| compound | space group | method | remark | energy of formation [eV per atom] |
|---|---|---|---|---|
| Fe$_{12}$Mn$_3$Ni | Pm$\bar{3}$m | hybrid DFT (HSE06) | doubtful: it includes the strain energy of another functional's geometry | 0.08 |
| SrScAgTe3 | P21/m | rSCAN | doubtful: it includes the strain energy of another functional's geometry | -1.30 |